| formula | system | theory | remark | result |
|---|---|---|---|---|
| vacant N site near the boundary between Al2O3 and GaN(0001) | 1.5 Å deep in GaN from interface 1, the Ga-polar (0001) face of GaN in contact with Al2O3, 4-fold Ga coordinated | DFT-r2SCAN | one site in one model; one charge is only metastable; the defect moves or rebonds away from this site; includes a wider rearrangement of the stack; the same calculation in HSE06 missed its lab check | +1/0 CTL relative to the GaN VBM 3.20 eV; +1/-1 CTL relative to the GaN VBM 2.68 eV |
| O vacancy in the near-interface region of SiO2 on polar-face GaN | 1.4 Å inside the a-SiO2 layer, measured from interface 2 with the N-face (000-1) of GaN, site bonded to 2 Si atoms | TASK | one site in one model; a metastable level in HSE06; the same calculation in HSE06 missed its lab check | +1/0 CTL relative to the GaN VBM 0.87 eV |
| N dangling bond (backed by two Si and one Ga) near the interface of Si3N4 on the polar faces of GaN | Ga-face (0001) GaN/a-Si3N4 interface 1, 1.4 Å into the Si3N4 | DFT-HSE06 | one site in one model; the glass itself may hold the carrier; this method missed its lab check | 0/-1 CTL relative to the GaN VBM 0.60 eV; (0/-1) charge transition level below the CBM of GaN 2.61 eV; E(0/-1) − EV, with EV of amorphous Si3N4 0.11 eV; (0/-1) charge transition level below the CBM of amorphous Si3N4 4.33 eV |